First-principles data

Q: What does r2SCAN+rVV10 give for a Ba-for-La substitution in LaPbO2Cl [P21/m] (1/6 substitution) (remark: doubtful: it includes the strain energy of another functional's geometry)?
A: The energy of substitution is 3.6 eV.

Task: estimate the HSE06 result for a Sc-for-Ti substitution (next to 4 Pd and 4 Ti) in Ti2PdZn [F-43m] (1/16 substitution).
Answer: energy of substitution -0.2 eV

Task: estimate the BEEF-vdW result for a C-for-N substitution (site 2 of 3) in In4N3P [Pm] (1/12 substitution) (remark: doubtful: it includes the strain energy of another functional's geometry).
Answer: energy of substitution 2.2 eV

Task: estimate the PET-MAD-S 1.6 (machine-learned potential) result for a Sr-for-K substitution in KHgC2N2I [Cmcm] (1/6 substitution).
Answer: energy of substitution -2.3 eV

Task: estimate the MACE-MPA-0 (machine-learned potential) result for a Hf substitutional in alpha-elemental tantalum (1/32 substitution).
Answer: energy of substitution 0.4 eV

Q: What does r²SCAN give for a Fe-for-Ga substitution in chalcopyrite AGS [I-42d] (1/8 substitution)?
A: The energy of substitution is 1.0 eV.

Task: estimate the r²SCAN result for a S-for-As substitution in AlB2PAs2 [Imm2] (1/18 substitution).
Answer: energy of substitution 1.1 eV

Task: estimate the BLYP result for a Ga-for-Co substitution in L12 TaCo3 (1/24 substitution) (remark: doubtful: it includes the strain energy of another functional's geometry).
Answer: energy of substitution 0.2 eV

Task: estimate the HSE06 result for a Ge-for-As substitution in Sc4Sb2AsTe [P2/m] (1/4 substitution).
Answer: energy of substitution 1.2 eV

Task: estimate the r²SCAN result for Bi substituting for Ru in B2 VRu [Pm-3m] (1 in 16).
Answer: energy of substitution 3.4 eV

Task: estimate the PET-MAD-S 1.6 (machine-learned potential) result for a Sn-for-Ga substitution (16-fold site) in Y7Ga3N2 [P2/m] (1/6 substitution).
Answer: energy of substitution -0.8 eV

Task: estimate the r2SCAN+D3(BJ)-ATM result for a Cs-for-K substitution (site 2 of 2) in K2NaSbCl6 [R3] (1/8 substitution).
Answer: energy of substitution -0.2 eV